wurtzite MgTe (space group P63mc)
functional: optB88-vdW
calculated direct gap Eg,dir: 2.475 eV
observed: band gap = 3.49 eV (β, wurtzite, direct)

TaVO5 (space group P21/m), -2% uniaxial strain along [100]
functional: DFT-PBEsol
calculated direct gap Eg,dir: 1.710 eV